DFT results

Ba2InNbO6 (space group P4/mmm, No. 123), +2% (001) biaxial strain / DFT (PBEsol) / calculated smallest direct gap: 1.368 eV
half-Heusler TiCoAs, external pressure of 10 GPa / HSE06 hybrid DFT / calculated smallest direct gap: 3.081 eV
AlGaN2 (space group R3m) / HSE06@PBE / calculated smallest direct gap: 3.802 eV
NaCuSe (space group P4/nmm, No. 129), uniaxial strain ε = -1% along [110] / HSE06 hybrid DFT / calculated smallest direct gap: 1.256 eV
Pb7S6Se (space group C2/m, No. 12) / HSE06@PBE / calculated smallest direct gap: 0.782 eV
HfSnS4 (space group Imma, No. 74) / r2SCAN meta-GGA / calculated smallest direct gap: 0.657 eV
Al3InAs4 (space group P-43m, No. 215) / DFT (PBE) / calculated smallest direct gap: 1.146 eV
ZrSn2S6, 2D sheet, in-plane strain: -0.5%, biaxial / DFT (PBEsol) / calculated smallest direct gap: 1.283 eV